Computed values

According to r2SCAN, Au₄InSc (space group F4̄3m) has a net spin moment of 0.00 μ_B/atom.
According to r2SCAN, CuSn₂Tb (space group P4/nmm) (remark: 4f moments left out) has a net spin moment of 0.00 μ_B/atom.
According to HSE06, Ge₂Te₃ (space group C2/c) has a net spin moment of 0.00 μ_B/atom.
At the r2SCAN level, GaTaZn₂ (space group P4/mmm) shows a net spin moment of 0.00 μ_B/atom.